Simulation summary

Formula & System & Theory & Remark & Result \\
\hline
the reaction Ru(hfac)2(CO)* → Ru(hfac)2* + CO* on Ru(0001) & hfac: hexafluoroacetylacetonate & harmonic transition-state theory on rev-vdW-DF2 & this method missed its lab check on barriers; a much lower path may exist & log10(k$_{f}$/s⁻¹) at 200 °C -1.8; log10(k$_{f}$/s⁻¹) at 300 °C 1.2; log10(k$_{f}$/s⁻¹) at 400 °C 3.2; 300 °C reverse rate constant per site at unit coverages, log10(k/s⁻¹) -2.3 \\
bond-breaking step CH$_{4}$* → CH$_{3}$* + H* on carbon-precovered molybdenum (321), 5.4 C nm⁻² & periodic surface cell of 1.11 square nanometres & harmonic transition-state theory on RPBE//rev-vdW-DF2 & the surface itself rearranges; the layer rearranges into a lower form than its reference; the layer has a lower arrangement that the search missed; counts from the reactant's rearranged layer & log10(k$_{f}$/s⁻¹) at 200 °C 9.4; log10(k$_{f}$/s⁻¹) at 300 °C 10.0; log10(k$_{f}$/s⁻¹) at 400 °C 10.4; 300 °C reverse rate constant per site at unit coverages, log10(k/s⁻¹) 0.1 \\
splitting of surface-bound Rh(CH$_{3}$NC(CH$_{3}$)NCH$_{2}$)(CO)$_{2}$ into surface-bound Rh(CO)$_{2}$ and CH$_{3}$NC(CH$_{3}$)NCH$_{2}$ on rhodium(111) & - & harmonic transition-state theory on rev-vdW-DF2 & this method missed its lab check on barriers; a bond is so stretched that an adsorbate may be little more than its pieces; a ligand is bound by another atom than usual & log10(k$_{f}$/s⁻¹) at 200 °C 10.3; log10(k$_{f}$/s⁻¹) at 300 °C 11.1; log10(k$_{f}$/s⁻¹) at 400 °C 11.7 \\